{"compound": "iridium silicide (IrSi)", "space_group": "#62", "system": "vacancy-mediated copper diffusion, substitutional on the Ir site, paired with an Ir vacancy, b < a < c setting", "method": "optB86b-vdW on r2SCAN geometries", "remark": "not checked against measurements", "vacancy–solute binding energy, positive for attraction [eV]": 0.03}
{"compound": "Cl-covered Si0.5Ge0.5(100) surface (2×1, 1 Cl on each dimer atom)", "system": "etch step H(g) → H (on the site's neighbour Si), with the surface's Si-Si parted (the first reaction of H• near the Ge-Si back bond of (*Ge)(*Si)(*SiCl)GeCl), near the site: one Si that starts bonded to Si at 2.35, Si at 2.37, Si at 2.38 and Ge at 2.41 Å, 1.22 nm² cell", "method": "HSE06-D3(BJ)//r2SCAN+rVV10 with a ωB97M-V cluster correction", "remark": "not checked against measurements; one random arrangement of the alloy", "E_ads = E(surface + reactant) − E(surface) − E(reactant) [eV]": -0.03, "product energy relative to the separated reactants [eV]": -0.98}
{"compound": "InGaZnO4 (amorphous, 6.9 surface OH per nm²)", "system": "surface O atom (bonded to H and Ga, and to Ti of the adsorbate; donating an H bond to O; 1.4 Å below the adsorbate-free surface's top heavy atom) beside the adsorbed product of the step O-Ti(OiPr)3* + H2O → O-Ti(OH)(OiPr)2* + iPrOH (earlier: Ti(OiPr)4 binds at O-H and loses OiPr as iPrOH), θ = 0.86 nm⁻²", "method": "r2SCAN ΔSCF on r2SCAN+rVV10 geometries", "remark": "its lab check passed, but had no case like this; one small patch, and a learned potential made the glass; the surface is metastable, as it has a lower form; the product may have lower forms", "O 1s BE (vs. E_vac of the adsorbate-free surface, one-point calibration to experiment) [eV]": 536.17, "XPS chemical shift of O 1s from the substrate component [eV]": 1.62, "initial-state contribution to the substrate-referenced oxygen 1s binding-energy shift [eV]": 0.60, "final-state contribution to the O 1s core-level shift relative to the substrate peak [eV]": 1.02}
{"compound": "AlH(CH3)2* → Al(CH3)2* + H* on a NiAl(110) slab (Al/Ni-terminated) with a preadsorbed EtCp coverage of 3.0 nm⁻²", "system": "A = 1.64 nm²", "method": "optB88-vdW//rev-vdW-DF2", "remark": "the same calculation in rev-vdW-DF2 missed its lab check on clean surfaces' barriers; the layer rearranges into a higher form than its reference, and a lower one may exist; the clean surface's cell may differ in width", "TS energy shift, covered minus clean surface, gas-referenced [eV]": 0.56}
{"compound": "reaction Ni(dmap)2* → Ni(dmap)* + dmap* on Ni/Si-terminated NiSi(111) precovered with 2.6 N(CH3)2 per nm²", "system": "1.54 nm² cell, dmap: 1-dimethylamino-2-propoxide", "method": "harmonic transition-state theory on rev-vdW-DF2", "remark": "this method missed its lab check on clean surfaces' barriers; the layer rearranges into a higher form than its reference, and a lower one may exist; may be too fast, as any rise to the separated fragments isn't counted", "log10(k_f/s⁻¹) at 200 °C": 10.5, "log10(k_f/s⁻¹) at 300 °C": 10.9, "log10(k_f/s⁻¹) at 400 °C": 11.1}
{"compound": "O diffusion along the Σ3(112)[1-10] symmetric tilt GB in bcc Ta", "method": "PBEsol", "remark": "the same calculation in r2SCAN missed its lab check", "ΔE_seg (reference: most stable solute site in bulk Ta, negative = segregation favored) [eV]": -0.35}
{"compound": "reaction MoCl4* + SiI3* → MoCl3* + SiClI3* on hexagonal MoSi2(10-11) with Si termination", "method": "rev-vdW-DF2", "remark": "this method missed its lab check; the surface itself rearranges; an adsorbate has partly split; a lower path, on which other bonds change too, may exist", "activation barrier with respect to the separately adsorbed reactants [eV]": 1.63}
{"compound": "amorphous In-Ga oxide (In:Ga = 3:1)", "system": "In atom (bonded to 6 O; 3.58 Å from the defect) at an O vacancy holding one H (charge -1; as H on metal; the missing O was bonded to 3 In and 1 Ga; nearest metals Ga at 1.7 Å, In at 1.9 Å, In at 2.4 Å, In at 2.5 Å and In at 3.6 Å)", "method": "HSE06 on r2SCAN geometries", "remark": "such values missed their lab check, which had only other elements; a learned potential made the glass; it may ionize in a larger cell; metals trap two of the electrons, and in HSE06 such forms are almost never as stable as charge +1", "quadrupole coupling constant C_Q of ¹¹⁵In [MHz]": -152}
{"compound": "Si-terminated bare CoSi2(111) surface (outermost trilayer Si-Co-Si)", "system": "surface Co atom (bonded to 7 Si, and to Ga of the adsorbate; 0.5 Å below the adsorbate-free surface's top heavy atom) beside intact adsorbed GaCl3, θ = 0.91 nm⁻²", "method": "r2SCAN ΔSCF on r2SCAN+rVV10 geometries", "remark": "its lab check passed, but had no case like this; partly dissociated, with a bond stretched by over 18%; at best metastable, as a reacted form is lower", "XPS chemical shift of Co 2p3/2 from the substrate component [eV]": 0.12, "initial-state contribution to the substrate-referenced cobalt 2p3/2 binding-energy shift [eV]": 0.18, "final-state contribution to the Co 2p3/2 core-level shift relative to the substrate peak [eV]": -0.06}
{"compound": "H atom on the mixed Al/Ir-terminated IrAl(110) surface bearing 2.9 N(CH3)2/nm²", "system": "A = 1.02 nm²", "method": "optB88-vdW//rev-vdW-DF2", "remark": "the same calculation in rev-vdW-DF2 missed its lab check on clean surfaces", "formation energy referenced to gas-phase H2 [eV]": -0.67, "coverage-induced change in adsorption energy from the clean surface (positive if weaker) [eV]": -0.10}
{"compound": "Al2O3 (amorphous, 7.2 surface OH per nm²)", "system": "C atom (in C16H41HfN4; bonded to 2 H, N and C; C-N 1.46 Å, C-C 1.53 Å; one of 7 alike) of reacted Hf(NEt2)4 (turned into C16H41HfN4 (with H from the slab, on O)), θ = 0.45 nm⁻²", "method": "r2SCAN ΔSCF on r2SCAN+rVV10 geometries", "remark": "not checked against measurements; one small patch, and a learned potential made the glass; the surface is metastable, as it has a lower form; other products may be lower", "core-level C 1s binding-energy shift (relative to C bonded to 2 H, N and C in gaseous Hf(NEt2)4, a mean over 8 such atoms) [eV]": -0.32, "initial-state part of the C 1s shift (relative to C bonded to 2 H, N and C in gaseous Hf(NEt2)4, a mean over 8 such atoms) [eV]": 0.30, "final-state (screening) part of the C 1s shift (relative to C bonded to 2 H, N and C in gaseous Hf(NEt2)4, a mean over 8 such atoms) [eV]": -0.62}
{"compound": "hafnium carbide (HfC)", "space_group": "#225", "system": "vacancy-mediated tantalum diffusion, Hf sublattice, paired with V_Hf, rich limits at the elemental references or the onset of spontaneous vacancy formation, other compounds not considered", "method": "PBEsol on r2SCAN geometries", "remark": "the same calculation in r2SCAN missed its lab check; diffusion in real samples may be far faster", "activation energy of diffusion with equilibrium vacancies, Hf-rich [eV]": 14.47, "activation energy of diffusion with equilibrium vacancies, C-rich [eV]": 13.25}
{"compound": "Ti2AlN", "space_group": "P63/mmc", "system": "O migration by the interstitial mechanism, in the fastest direction, within the (001) plane, under 1 bar of O2, as if the solution stayed dilute and no compound formed", "method": "RPBE + harmonic transition-state theory on rescaled r2SCAN geometries and vibrations", "remark": "not checked against measurements; one saddle of the network is mostly a move of host atoms, with an assumed prefactor; beyond the dilute limit, so only a formal value", "log₁₀ of the permeability Φ (atoms m⁻¹ s⁻¹) at 100 °C": 38.2, "log₁₀ of the permeability Φ (atoms m⁻¹ s⁻¹) at 400 °C": 29.1, "log₁₀ of the permeability Φ (atoms m⁻¹ s⁻¹) at 800 °C": 25.0}
{"compound": "gadolinium-doped Hf0.75Zr0.25O2, monoclinic P21/c polymorph, 6.25% cation-site substitution, 1.56% of O sites vacant as compensation", "system": "stress-free, Hf23Zr7Gd2O63 SQS supercell, one configuration", "method": "r2SCAN+rVV10", "average Bader charge of Gd [e]": 2.20, "average Bader charge of Hf [e]": 2.72, "average Bader charge of Zr [e]": 2.67, "average Bader charge of O [e]": -1.36}
{"compound": "the gas-phase ligand exchange Rh(acac)(cod) + SiH(CH3)3 → RhH(cod) + Si(CH3)3(OC(CH3)(CHC(CH3)(O)))", "system": "acac: acetylacetonate, cod: 1,5-cyclooctadiene", "method": "PBE0-D3(BJ)//ωB97X-D3(BJ)", "remark": "not checked against measurements; the saddle lies below the separated products", "enthalpy of activation at 298 K (singlet pathway, from separated reactants) [kJ mol⁻¹]": 90.0}
{"compound": "monoclinic ZrO2", "space_group": "P21/c", "system": "Mg on Zr's site next to Ta on Zr's site, charge 0, spin 1/2, about C1 symmetry, nucleus: O with 1 Mg at 2.18 Å and 2 Zr at 2.20 to 2.26 Å, with the most spin", "method": "r2SCAN on HSE06 geometries", "remark": "this charge is never the stable one; in a test radical the isotropic part was over 25% off the all-electron value", "¹⁷O A_iso [MHz]": -90.9, "anisotropic ¹⁷O hyperfine coupling constant b (A∥ = a + 2b) [MHz]": -118}
{"compound": "α-quartz SiO2", "space_group": "#154", "system": "pair made of a potassium interstitial defect and a carbon atom occupying a silicon lattice site (K_i–C_Si), charge 0, spin 1/2, about C1 symmetry, nucleus: C with 3 O at 1.31 to 1.38 Å and 1 K at 3.04 Å, part of the defect and with the most spin", "method": "r2SCAN on HSE06 geometries", "net spin within the atom's Voronoi cell [electrons]": 0.671}
{"compound": "MgO", "space_group": "Fm-3m", "system": "N on O's site next to Na on Mg's site, in its lowest form at each charge", "method": "r2SCAN", "remark": "the supercell may bias an open shell's anisotropy; not checked against measurements", "minimum eigenvalue of the elastic dipole tensor P(q = -1), electron chemical potential at the VBM (positive for a defect that expands the host) [eV]": 8.2, "intermediate principal value of the force dipole tensor (elastic dipole, positive for dilation of the crystal) in the -1 charge state, E_F at the valence band top [eV]": 8.8, "largest elastic dipole eigenvalue at charge -1, Fermi energy at the valence-band maximum (positive if the lattice expands) [eV]": 8.8}
{"compound": "interstitially incorporated Ga in amorphous WN", "system": "initially placed in the largest voids and relaxed, averaged over sites", "method": "RPBE on r2SCAN geometries", "remark": "the same calculation in r2SCAN missed its lab check; a learned potential made the glass; some hops end in hardly any well; the glass settled further at some sites; a lower path may be missing; an estimate, as the glass settled further at some sites; other atoms move most in some hops; single hops understate the barrier to diffusion", "saddle-point solution energy of the lowest-barrier hop vs. bulk Ga [eV]": 2.83}
{"compound": "interstitially incorporated Mo in amorphous Sc2O3", "system": "+4 charge state, average over supercells", "method": "HSE06 on r2SCAN geometries", "remark": "not checked against measurements; a learned potential made the glass; a lower path may be missing", "migration barrier over 10 Å from the lowest-energy site [eV]": 5.57}
{"compound": "bare AlN(10-10) surface", "system": "ordered monolayer of the carboxylic acid C8H8O2 (R-COOH → RCOO* + H*, R = benzyl, H* on a surface anion), areal density 2.59 nm⁻², 2-molecule supercell", "method": "rev-vdW-DF2", "remark": "this kind of calculation missed its lab check; such tilts were far too large", "mean chain tilt from the substrate normal [deg]": 85}
{"compound": "polar orthorhombic (Pca21) ZrO2 with Sc on 6.25% of the cation sites and W on 3.12% of the cation sites", "system": "stress-free, one quasi-random Zr29Sc2WO64 cell, uniform polarization reversal with oxygen crossing the cation planes, through Pbcm", "method": "r2SCAN+rVV10", "average anion displacement relative to the cations [angstrom]": 0.702, "effective charge per anion over the polarisation reversal path [e]": -2.02}
{"compound": "indium gallium oxide (amorphous, 1 In per 5 Ga)", "system": "Ga atom (bonded to 5 O; 2.98 Å from the defect) at an O vacancy (charge +2; the missing O was bonded to 3 Ga; nearest metals Ga at 2.0 Å, Ga at 2.0 Å, Ga at 2.3 Å, Ga at 2.8 Å and Ga at 3.0 Å)", "method": "r2SCAN", "remark": "such values missed their lab check; a learned potential made the glass", "C_Q (e²qQ/h) of ⁷¹Ga [MHz]": -13.0, "electric field gradient asymmetry parameter": 0.43}
{"compound": "the reaction SiH4* → SiH3* + H* on Ru(0001) precovered with 11.8 F per nm²", "system": "1.02 nm² cell", "method": "RPBE//rev-vdW-DF2", "remark": "the barrier may be too high, as the path starts above the reactants' lowest state; the layer rearranges into a higher form than its reference, and a lower one may exist; a lower path, on which other bonds change too, may exist; the barrier may be too low, as DFT didn't follow the whole path; any barrier to entering the layer is left out", "transition-state level on the energy profile, with the gas-phase reactant as zero [eV]": 1.22}
{"compound": "a 4-atom Nb cluster on Rh(111)", "system": "unreacted with the surface", "method": "PBEsol", "remark": "the same calculation in r2SCAN+rVV10 missed its lab check", "energy difference between heaped or upright and flat-lying structures (former minus latter) [eV]": 1.37}
{"compound": "titanium carbide (TiC)", "space_group": "#225", "system": "indium atom occupying a titanium lattice site (In_Ti)", "method": "r2SCAN", "remark": "not checked against measurements", "In impurity formation energy, referenced to bulk In and bulk Ti [eV]": 6.94}
{"compound": "hafnium oxide (HfO2)", "space_group": "#29", "system": "pair made of a hydrogen interstitial defect and a strontium atom occupying a hafnium lattice site (H_i–Sr_Hf), most stable configuration of each charge state", "method": "r2SCAN", "remark": "not checked against measurements", "minimum eigenvalue of the elastic dipole tensor P(q = -3), electron chemical potential at the VBM (positive for a defect that expands the host) [eV]": 15.2, "intermediate principal value of the force dipole tensor (elastic dipole, positive for dilation of the crystal) in the -3 charge state, E_F at the valence band top [eV]": 22.4, "largest elastic dipole eigenvalue at charge -3, Fermi energy at the valence-band maximum (positive if the lattice expands) [eV]": 36.2}
{"compound": "(0001) face of bare rhenium", "system": "ordered monolayer of the amine C12H27N (R-NH2 → RNH2*, R = dodecyl), areal density 5.08 nm⁻², 1-molecule supercell", "method": "optB88-vdW on rev-vdW-DF2 geometries", "remark": "not checked against measurements", "reaction energy per molecule relative to the uncoated surface and gas-phase molecules (negative = favorable) [eV]": -2.20}
{"compound": "clean InN(10-10) surface", "system": "reaction N2H4(g) → NH2* + NH2* (dissociative adsorption; NH2 goes to the N atom and NH2 to the In atom) at two bonded surface atoms (bare In and bare N), surface supercell of 1.61 nm²", "method": "RPBE//r2SCAN+rVV10", "remark": "r2SCAN+rVV10 missed its lab check on barriers; a higher saddle may lie on the way", "transition-state energy relative to the adsorbed state [eV]": 2.86, "apparent activation energy (TS relative to the separated reactants) [eV]": 1.83, "reverse activation energy [eV]": 3.21}
{"compound": "reaction CO* → C* + O* on Si/Ti-terminated C54-TiSi2(131) (axes a < b < c)", "method": "RPBE//rev-vdW-DF2", "forward activation barrier from the adsorbed reactant [eV]": 1.14, "transition-state level on the energy profile, with the gas-phase reactant as zero [eV]": -0.09}
{"compound": "amorphous In-Ga-Zn-O (In:Ga:Zn = 1:3:2)", "system": "Ga atom (bonded to 4 O; 3.44 Å from the defect) at an O vacancy holding two H (charge +2; as one H on metal and a hydroxyl; the missing O was bonded to 2 Ga and 2 Zn; nearest metals Zn at 1.5 Å, Ga at 1.9 Å, Zn at 2.2 Å, Ga at 2.3 Å and Ga at 3.3 Å)", "method": "r2SCAN", "remark": "such values missed their lab check; a learned potential made the glass", "C_Q (e²qQ/h) of ⁷¹Ga [MHz]": -12.8, "electric field gradient asymmetry parameter": 0.24}
{"compound": "amorphous In-Ga-Zn-O (In:Ga:Zn = 2:3:1)", "system": "O atom (bonded to 2 In, 1 Ga and 1 Zn; 3.53 Å from the defect) at interstitial H (charge -1; as a hydroxyl; nearest metals Ga at 2.4 Å, Ga at 2.8 Å, Zn at 2.8 Å, In at 2.9 Å and In at 3.1 Å)", "method": "r2SCAN", "remark": "such values missed their lab check; a learned potential made the glass; it may ionize in a larger cell; metals trap two of the electrons, and in HSE06 such forms are almost never as stable as charge +1; includes a lasting rearrangement of the glass", "electric quadrupole coupling constant C_Q of the O-17 nucleus [MHz]": 3.51, "electric field gradient asymmetry parameter": 0.81}